Simulation summary

According to DD-r2SCAN, the Al<sub>Si</sub>-Ti<sub>Hf</sub> complex in hafnon (hafnium silicate) (lowest-energy structure taken separately for each charge) (remark: the supercell may bias an open shell's anisotropy; not checked against measurements) has a dE_f/dε for biaxial strain in the (001) plane, tension positive, q = 0 of 110 meV/%, a minimum ∂E<sub>form</sub>/∂ε over orientations, uniaxial tension along [100] with lateral relaxation, charge state 0 of 13 meV/% and a strain derivative of the defect formation energy for uniaxial stress along [100] (tensile strain positive), charge state 0, maximum over defect orientations of 91 meV/%. At the HSE06 level, C on O's site next to Y on Hf's site in monoclinic HfO2 [P21/c] (in its lowest form at each charge) (remark: the supercell may bias an open shell's anisotropy; not checked against measurements) shows a dΔE_f/dε for (001) in-plane biaxial strain (positive in tension), q = +2, ε<sub>F</sub> = 0 at the VBM of -162 meV/% and a rate of change of formation energy with axial tensile strain, stress applied along [100] only, charge +2, electron chemical potential at the valence band maximum of -26 meV/%. At the DD-r2SCAN level, the Zn<sub>Sn</sub>-H<sub>i</sub> complex in rutile tin dioxide [P4<sub>2</sub>/mnm] (lowest-energy structure taken separately for each charge) (remark: the supercell may bias an open shell's anisotropy; not checked against measurements) shows a dE_f/dε for biaxial strain in the (001) plane, tension positive, q = 0 of -97 meV/%, a minimum ∂E<sub>form</sub>/∂ε over orientations, uniaxial tension along [100] with lateral relaxation, charge state 0 of -25 meV/% and a strain derivative of the defect formation energy for uniaxial stress along [100] (tensile strain positive), charge state 0, maximum over defect orientations of -14 meV/%. According to HSE06, Hf on Ga's site next to a vacancy of Ga in beta-Ga2O3 [C2/m] (in its lowest form at each charge) (remark: the supercell may bias an open shell's anisotropy; not checked against measurements) has a dE_f/dε for biaxial strain in the (001) plane, tension positive, q = 0 of -13 meV/% and a strain derivative of the defect formation energy under uniaxial tension along [100], charge state 0 of -23 meV/%.